- non-crystalline InGaZnO4 formed by cooling at 270 kelvin per picosecond, O atom (of a hydroxyl; neighbours Zn at 2.09 Å (which has 4 O), In at 2.28 Å (6 O), In at 2.52 Å (6 O); H at 0.977 Å; 0.98 Å from the defect) at interstitial H (charge +1; as a hydroxyl; nearest metals Zn at 2.4 Å, Zn at 2.6 Å, In at 2.7 Å, Ga at 3.0 Å and In at 3.0 Å), 1 eV broadening, energy scale calibrated to ZnO's measured peak: r2SCAN with a full core hole (remark: not checked against measurements; a learned potential made the glass; includes a lasting rearrangement of the glass) O K-edge XAS peak cross-section (1st of 3 peaks) 1.01 Mb, cross section at the 2nd of 3 maxima in the O K-edge NEXAFS 1.15 Mb, O K-edge NEXAFS cross section at the 3rd of 3 maxima 0.40 Mb